Calculated properties

| crystal | symmetry | case | functional | remark | result |
|---|---|---|---|---|---|
| o-hafnium oxide | No. 29 | H–Ti complex (H$_{i}$–Ti$_{Hf}$), charge 0, spin 1/2, about C1 symmetry, nucleus: Hf with 7 O at 2.03 to 2.23 Å, 3.89 Å from the atom with the most spin | PBEsol on HSE06 geometries | the electron may be partly the host's own | net spin on the atom (in its Voronoi cell) 0.005 electrons |
| dissociation of adsorbed CH$_{3}$CH$_{2}$OH into adsorbed CH$_{2}$CH$_{2}$OH and H on Rh(111) with 1.9 preadsorbed Cp ligands per nm² | - | surface cell area 1.57 nm² | harmonic transition-state theory on rev-vdW-DF2 | this method missed its lab check on clean surfaces' barriers; any barrier to entering the layer is left out | log10 of the reaction probability per collision from the gas (300 °C, if the layer doesn't block it) -4.2 |
| cleavage reaction N$_{2}$H$_{4}$(a) → 2 NH$_{2}$(a) on the CH$_{2}$CHCHCH$_{2}$-covered Mo(110) facet (1.8 CH$_{2}$CHCHCH$_{2}$ per square nanometre) | - | surface cell area 1.12 nm² | RPBE//rev-vdW-DF2 | the layer has a lower arrangement that the search missed; any barrier to entering the layer is left out | energy of the transition state relative to the gas-phase reactant -0.25 eV |
| gaseous FeBr2 | - | name: iron dibromide | binary-encounter-Bethe (BEB) theory on G0W0 levels//ωB97X-D3(BJ) | not checked against measurements | total electron-impact ionization cross section at 12 eV 0.532 Å²; total electron-impact ionization cross section at 15 eV 2.60 Å²; total electron-impact ionization cross section at 20 eV 5.54 Å²; total electron-impact ionization cross section at 30 eV 9.05 Å²; total electron-impact ionization cross section at 50 eV 11.5 Å²; total electron-impact ionization cross section at 70 eV 11.8 Å² |
| gas-phase electron-impact dissociative ionization of Co(allyl)(CO)$_{2}$ to Co(CO)$_{2}$⁺ + allyl + 2 e⁻ | - | - | CCSD(T)//ωB97X-D3(BJ) | not checked against measurements; a large triples correction | thermochemical threshold energy at 0 K 10.23 eV |
| free-standing (111) slab of polar orthorhombic (Pca21) ZrO$_{2}$ with 6 cation layers | - | polar axis c, with 1 × (OH⁻ added on the positive face and H⁺ added on the negative face), doped with 1 La for Zr and 1 interstitial H per 46 Å² cell, dopants in the middle layers | r²SCAN+rVV10 | not checked against measurements | solution energy (taking up hexagonal La2O3 and H2O and giving off monoclinic ZrO2) 0.318 eV per La |
| Hf–O bond cleavage in Hf(OH)$_{3}$-OHf(OH)$_{3}$ (a cluster model of HfO$_{2}$) by HF$_{2}$⁻ in aqueous solution | - | no additional explicit waters, 1 M etchant, path with the incoming group binding the metal first | ωB97M-V/SMD//B3LYP-D4 | this method missed its lab check; the change with temperature is unreliable; a lower path may exist; the metal has fewer neighbors than in many solids, so may react far more easily than its film; the metal may hold too few waters; with so few waters the barrier may be far off; ωB97M-V's barriers on metals are below measured ones; forms with a further bridge, which can be much lower, were left out | Gibbs energy barrier at 80 °C (largest rise from the reactants or any minimum reached first) 59.4 kJ/mol; log10 of the Eyring rate per bond in s⁻¹ (80 °C, 1 mol/L of etchant) 4.1 |
| SiH$_{3}$N(CH$_{3}$)$_{2}$(ads) on NbSi$_{2}$(10-12) (Si-term., 3.9 N(CH$_{3}$)$_{2}$/nm² preadsorbed) | - | surface cell area 1.53 nm² | optB88-vdW//rev-vdW-DF2 | the same calculation in rev-vdW-DF2 missed its lab check on clean surfaces; an adsorbed state may be short-lived; it may split as it lands; it binds differently on the clean surface | change in adsorption energy from the clean surface (positive if weaker) 1.00 eV |